* ordered Ba₀.₅Ca₀.₅Te [R3̄m], conduction-band electrons: HSE06 + SOC Seebeck coefficient S at room temperature and doping concentration 1e+18 cm⁻³ -482 uV/K, Seebeck coefficient S at room temperature and doping concentration 1e+19 cm⁻³ -287 uV/K, Seebeck coefficient S at room temperature and doping concentration 1e+20 cm⁻³ -116 uV/K, Seebeck coefficient S at room temperature and doping concentration 1e+21 cm⁻³ -28 uV/K